Calculated properties

LDA on r2SCAN+rVV10 geometries gives an unsupported 8-cation-layer HfO2 (112) slab cleaved from the tetragonal P42/nmc phase (indices referred to a 3.6 × 3.6 × 5.2 Å cell, 1 × (2 N substituting for 3 O) per 36 Å² surface cell on each side) (remark: not checked against measurements; it may have no barrier to the lower form; only metastable) a specific surface energy (mean of both faces, relative to the crystal and free NH3 and H2O at 0 K) of 3.79 J/m^2, an E_form referenced to monoclinic P21/c bulk and free molecular NH3 and H2O at 0 K of 1188.4 meV per cation and a magnitude of the vacuum-level step across the film of 0.01 eV.
HISS gives interstitial O near the interface of SiO2 on the polar faces of Al0.25Ga0.75N (2.4 Å into the Al0.25Ga0.75N from interface 2, the N face, (000-1), of Al0.25Ga0.75N against SiO2, bonded to 2 Al + 2 Ga at charge +2, bonded to 2 Al + 1 Ga at charge -2) (remark: one site in one model; a metastable level in HSE06; includes a wider rearrangement of the stack; not converged with the cell's size; an unsure charge correction; the same calculation in HSE06 missed its lab check) a Fermi level position above the Al0.25Ga0.75N VBM where the stable charge state changes between -1 and -2 of 2.33 eV.
rev-vdW-DF2 predicts that Si2Cl6* → SiCl2SiCl3* + Cl* on I-precovered, Si-terminated TaSi2(10-12) (5.2 I/nm²) (simulation cell of 1.53 nm² in the surface plane) (remark: this method missed its lab check on clean surfaces' barriers; the saddle has no imaginary mode on a rigid slab; it binds differently on the clean surface) has a transition-state destabilization relative to the clean surface, both energies referenced to the gas (positive = less stable) of 1.03 eV.
r2SCAN+rVV10 predicts that the reaction O-H* + (O)2GaEt* → (O)3Ga* + C2H6 (later ligand exchange; following O-H* + GaEt3 → O-GaEt2* + C2H6 and then O-H* + O-GaEt2* → (O)2GaEt* + C2H6; the grafted Ga is bonded to two O and one OH of the surface) on hydroxylated α-Al2O3(0001) with 15.3 bridging OH per nm² (periodic cell with a 1.37 nm² cross section) (remark: not checked against measurements) has a reaction energy to the separated products of 0.53 eV, an energy change to the adsorbed products, before desorption of 0.33 eV and a volatile by-product desorption energy of 0.20 eV.
HSE predicts that the S_Si-S_Si complex in diamond cubic silicon (total magnetization (μB): 0 for q = +2, 1 for q = +1) (remark: such energies were too low in their lab check) has an E_em^vert (e⁻ capture, initial q = +2) of 0.33 eV, a vertical photoionization energy for electron emission from charge state +1 of 0.37 eV, a vertical PL energy, valence band hole captured by the defect at q = +1 of 0.77 eV and a vertical photoionization energy for hole emission from charge state +2 of 0.81 eV.
non-spin-polarized r2SCAN+rVV10//rev-vdW-DF2 in VASP gives the reaction Al(acac)Cl* → Al(acac)* + Cl* on RuAl(110) (acac: acetylacetonate) (remark: the same calculation in rev-vdW-DF2 missed its lab check; these minima needn't be the lowest) a forward barrier height from the neighboring reactant-side minimum to the saddle point of 0.234 eV and an E_a,rev from the local minimum directly following the TS of 0.109 eV.
rev-vdW-DF2//r2SCAN+rVV10 gives the ligand transfer F* + SiCl2(CH3)2 → Cl* + SiFCl(CH3)2, which hands Cl to a top Hf atom (originally bonded to 6 F) on non-crystalline HfOF2 (lateral cell area of 1.39 nm²) (remark: not checked against measurements; one site of one small amorphous model) an energy of the lowest-energy bound state located relative to the separated reactants of -1.10 eV and an E(separated products) − E(most strongly bound state found) of 0.94 eV.
RPBE on r2SCAN geometries gives an added Ag atom in a-Ni55W45 (relaxation started from the biggest holes in the network, averaged over sites) (remark: the same calculation in r2SCAN missed its lab check; a learned potential made the glass; other atoms move most in some hops; single hops understate the barrier to diffusion) a migration barrier of the lowest-energy single hop, relative to its starting site of 1.62 eV.
r2SCAN+rVV10 predicts that layered La-doped Pca2₁ HfO2, La on 12.5% of cation sites filling adjacent cation planes ⊥ b in turn, with compensating vacancies on 3.12% of O sites (zero stress, Hf28La4O62 supercell, single domain, axis 1 ∥ long axis, axis 3 ∥ P (fluorite reference)) (remark: not checked against measurements) has a piezoelectric coefficient d33 of -2.8 pm/V, a piezoelectric coefficient d31 of -2.1 pm/V, a piezoelectric coefficient d32 of -2.8 pm/V, a piezoelectric coefficient d15 of -2.3 pm/V, a piezoelectric coefficient d24 of 4.9 pm/V and a clamped-film piezoelectric coefficient d33,f along c of -4.41 pm/V.
G0W0@ωB97X-D3(BJ)//ωB97X-D3(BJ) gives gaseous ZnEtI (name: ethyliodozinc) (remark: not checked against measurements) a binding energy of occupied level 2, counted from the highest, with levels of like energy grouped of 9.9 eV, a binding energy of occupied level 3, counted from the highest, with levels of like energy grouped of 11.8 eV, a binding energy of occupied level 4, counted from the highest, with levels of like energy grouped of 12.8 eV, a binding energy of occupied level 5, counted from the highest, with levels of like energy grouped of 13.1 eV, a binding energy of occupied level 6, counted from the highest, with levels of like energy grouped of 14.8 eV and a binding energy of occupied level 7, counted from the highest, with levels of like energy grouped of 15.3 eV.
harmonic transition-state theory on rev-vdW-DF2 gives the reaction Si3H8* → SiH3SiH2SiH2* + H* on Ni-terminated δ-Ni2Si(100) (axes b < a < c) precovered with 2.9 CH2CHCH2 per nm² (1.05 nm² cell) (remark: this method missed its lab check on clean surfaces' barriers; the layer rearranges into a higher form than its reference, and a lower one may exist; an adsorbate has partly split) a lg(k_rev/s⁻¹) at 300 °C, site-normalised, unit coverages of 8.9.
HSE06 on r2SCAN geometries gives beryllium interstitial at the B-core 30-degree Shockley partial in boron arsenide [F-43m] (Burgers vector 1/6⟨112⟩, line along ⟨110⟩, glide plane (111), core structure: glide set, with its core atoms paired along the line, one defect per 13.5 Å of line) (remark: the same calculation in r2SCAN missed its lab check in Si) a defect–dislocation binding energy at E_F = E_V + 0.12 eV, positive for attraction of 0.98 eV and a defect–dislocation binding energy at E_F = E_V + 1.16 eV, positive for attraction of 3.06 eV.
r²SCAN predicts that P migration by the interstitial mechanism in Mo3Si [Pm-3n] (at the highest saddle for diffusion in three dimensions, P next to 5 Mo and 2 Si, host Mo displaced off the lattice sites) has a Bader charge on P of -1.18 e and a QTAIM atomic basin volume of P of 14.0 Å³.
r²SCAN predicts that an O atom (bonded to 4 In; 3.38 Å from the defect) at interstitial H (charge -1; as a hydroxyl; nearest metals In at 2.7 Å, In at 2.8 Å, Zn at 2.9 Å, In at 3.2 Å and In at 3.3 Å) in amorphous phase of In-Ga-Zn-O with 10:1:1 cation stoichiometry (remark: such values missed their lab check; a learned potential made the glass; it may ionize in a larger cell; metals trap two of the electrons, and in HSE06 such forms are almost never as stable as charge +1) has a ¹⁷O quadrupolar coupling constant C_Q of -2.25 MHz and an asymmetry parameter of the nuclear quadrupole interaction of 0.89.
PBEsol on HSE06 geometries predicts that Ir on Ga's site in zinc-blende GaAs [F-43m] (charge 0, spin 1, about Cs symmetry, nucleus: As with 1 Ir at 2.40 Å and 3 Ga at 2.45 to 2.49 Å, 2.4 Å from the atom with the most spin, mean of 2 alike) (remark: the ground state is unsure) has a ⁷⁵As nuclear quadrupole coupling constant of 24.0 MHz and a spin density integrated over the atom's Voronoi cell of 0.128 electrons.
LDA on r2SCAN+rVV10 geometries gives a polar o-phase (Pca21) ZrO2 (001) film with 6 layers of metal ions and vacuum on both sides (polar c axis, 1×2 supercell, 3 OH⁻ adsorbed on the positive surface and as many H⁺ on the negative surface per 53 Å² cell) (remark: not checked against measurements; includes the effect of the field from its faces' net charge; rough, as the bare film leaves this phase) a reaction energy relative to the bare film per pair of charges added to the surfaces, with uptake of H2O (negative if favorable) of -2.021 eV.
HSE06 on r2SCAN+rVV10 geometries predicts that planar-constrained hexagonal h-AlN with 2.08% of the cations replaced by Li and 4.17% by Ti (no applied stress, one SQS realization with cell contents Al45Ti2LiN48) (remark: not checked against measurements) has a ΔE relative to wurtzite of 167.4 meV per formula unit.
PBEsol on r2SCAN+rVV10 geometries predicts that a perovskite (SrZrO3)_8 cell with 1 O missing and Y occupying 2 of the Zr positions (lowest in energy of the configurations tested, no applied stress, space group Pm, referred to pseudocubic axes a ≤ b ≤ c) (remark: not checked against measurements) has a site-averaged aa component of the Y Born effective charge tensor of 2.92 e, an average Z*_bb(Y) of 4.36 e, a ⟨Z*_cc⟩ of Y of 4.41 e, a site-averaged aa component of the O Born effective charge tensor of -2.66 e, an average Z*_bb(O) of -2.71 e and a ⟨Z*_cc⟩ of O of -2.71 e.
harmonic transition-state theory on RPBE//rev-vdW-DF2 predicts that the reaction Si3H8* → SiH3SiHSiH3* + H* on Si-terminated IrSi(011) (axes b < a < c) precovered with 2.5 CH2CHCH2 per nm² (simulation cell of 1.57 nm² in the surface plane) (remark: the layer rearranges into a higher form than its reference, and a lower one may exist) has a log10 of the reactive sticking probability at 300 °C, assuming no blocking by the layer of -22.6.
HSE06 band edges on the r2SCAN+rVV10 line-up gives a shorted capacitor of wurtzite Al0.67Sc0.33N (0001) on Pt(111) and under Nb-ended NbN(111) (8 cation planes thick, ordered alloy with zigzag chains of the rarer cation, fcc Pt and rock-salt NbN strained to fit the film, abrupt single-domain model, polarized away from the top interface) (remark: this method missed its lab check; the top electrode is strained by up to 5.0%) a φ_Bn at the interface where P points from the electrode into the film of 1.57 eV, a Φ_n (P pointing toward the interface) of 2.59 eV, a hole barrier height for polarization directed away from the interface of 2.71 eV and a p-type SBH (polarization into the interface) of 1.69 eV.
PBEsol on r2SCAN+rVV10 geometries predicts that a shorted capacitor of wurtzite Al0.67Sc0.33N (0001) between Mo(110) electrodes (8 cation planes thick, ordered alloy with zigzag chains of the rarer cation, bcc Mo strained to fit the film, abrupt single-domain model, with Ta in place of the metal of the electrode's first plane at its top interface) (remark: not checked against measurements) has a polarisation-induced change in mean electron barrier Δφ_n (both interfaces, up state minus down state) of 0.12 eV and an E_up − E_down per unit area of 0.18 J/m^2.
LDA predicts that LaLuO3 crystallized in a perovskite lattice ((110) thin film at a biaxial misfit strain of +2%, Pnma symmetry, a ≤ b in pseudocubic notation) (remark: not checked against measurements) has a lattice constant a of 4.095 Å, a lattice parameter b of 4.095 Å, a lattice constant c of 4.187 Å, a V/Z of 70.13 Å³, an average bond angle at the anions bridging octahedra of 142.4 degrees and a greatest deviation of any interaxial angle from 90° of 2.6 degrees.
DD-PBE0 on HSE06 geometries gives the As_Si-Mg_Si complex in 4H-silicon carbide (4H polytype, charge +1, spin 1, on the hexagonal site of Si and the quasi-cubic site of Si, about Cs symmetry, nucleus: As with 4 C at 1.87 to 1.94 Å, part of the defect, 5.0 Å from the atom with the most spin) a ⁷⁵As nuclear quadrupole coupling constant of -34.0 MHz and a spin density integrated over the atom's Voronoi cell of 0.001 electrons.
r2SCAN on HSE06 geometries gives a Na_C center in carbon [Fd-3m] (charge -1, spin 1, about C2v symmetry, nucleus: C with 3 C at 1.47 to 1.48 Å and 1 Na at 1.87 Å, with the most spin, mean of 2 alike) a spin density integrated over the atom's Voronoi cell of 0.578 electrons.
r2SCAN+rVV10 gives Zn-doped polar orthorhombic ZrO2 (Pca2₁) with Zn on 3.12% of cation sites and charge-compensating vacancies on 1.56% of O sites ((111) thin film, in-plane biaxial strain -2%, one Zr31ZnO63 quasirandom supercell, homogeneous ferroelectric switching with the path passing through the tetragonal polymorph) a cell volume per cation at the saddle point of 33.50 Å³ and a computed band gap (at the transition state) of 3.93 eV.
rev-vdW-DF2 predicts that BH3 adsorbed on Mo(110) precovered with 2.3 acac per nm² (1.75 nm² cell, acac: acetylacetonate) (remark: the layer has a lower arrangement that the search missed) has a closest B(ads)–Mo(surf) contact of 2.27 Å, a closest H(ads)–Mo(surf) contact of 1.97 Å and a r_max(B–H), adsorbate-internal bonds of 1.29 Å.
r²SCAN predicts that a Ga atom (bonded to 5 O; 3.97 Å from the defect) at interstitial H (charge -1; as H on metal; nearest metals Zn at 1.7 Å, Zn at 1.8 Å, In at 3.0 Å, Ga at 3.0 Å and In at 3.2 Å) in amorphous phase of In-Ga-Zn-O with 2:1:2 cation stoichiometry (remark: not checked against measurements; a learned potential made the glass; usually not the lowest form at this charge; without the cell's charged background, about 0.2 eV higher per unit of positive charge; with the core hole its sign may differ) has a ΔE_B(Ga 1s, initial state) with respect to the pristine-film Ga average of -0.18 eV and an initial-state Ga 1s core-level binding energy shift relative to the same atom in the defect-free structure of -0.03 eV.
r²SCAN gives Ge_2Si≡Ge• near SiO2 on relaxed Si0.25Ge0.75(001) (0.5 Å into the Si0.25Ge0.75 from interface 2, total charge 0, reaction: Ge• + H2 → Ge-H + H) (remark: one path at one site in one model; the same calculation in HSE06 missed its lab check) a reaction energy referenced to isolated reactants, with the products fully separated of 1.47 eV.
HSE06 on r2SCAN geometries gives a Ga atom (bonded to 4 O; 3.57 Å from the defect) at interstitial H (charge +1; as a hydroxyl; nearest metals Ga at 2.3 Å, In at 2.8 Å, Ga at 3.0 Å, Zn at 3.1 Å and Ga at 3.2 Å) in amorphous phase of In-Ga-Zn-O with 1:4:1 cation stoichiometry (remark: such values missed their lab check; a learned potential made the glass; includes a lasting rearrangement of the glass) a C_Q (e²qQ/h) of ⁷¹Ga of 17.3 MHz.
optB88-vdW//rev-vdW-DF2 gives NH3 adsorbed on the Ru(10-15) surface with 1.8 preadsorbed Cp ligands per nm² (simulation cell of 1.69 nm² in the surface plane) (remark: the same calculation in rev-vdW-DF2 missed its lab check on clean surfaces; the clean surface's cell may differ in width) a ΔΔE_ads vs. clean surface (positive = weaker binding) of 0.28 eV.
rev-vdW-DF2 gives Co2 supported on trimethylsilylated α-cristobalite SiO2(101) with OSiMe3 and OH surface densities of 2.4 and 2.4 nm⁻², respectively (unreacted adsorbed state) (remark: the same calculation in r2SCAN+rVV10 missed its lab check; an atom lies within the surface; may include a change of the surface itself; rests on an intact structure that is metastable against reacting with the surface) a relative energy of the upright or heaped isomer with respect to the flat-lying isomer of 0.01 eV.
r2SCAN+rVV10//rev-vdW-DF2 gives AlH2(iPr-amd) adsorbed on Al-terminated Ni2Al3(10-11) (iPr-amd: N,N'-diisopropylacetamidinate) (remark: the same calculation in rev-vdW-DF2 missed its lab check on binding energies) an adsorption free energy in the harmonic approximation at 200 °C and 10 Pa of -0.67 eV, an adsorption free energy in the harmonic approximation at 300 °C and 10 Pa of -0.32 eV and an adsorption free energy in the harmonic approximation at 400 °C and 10 Pa of 0.02 eV.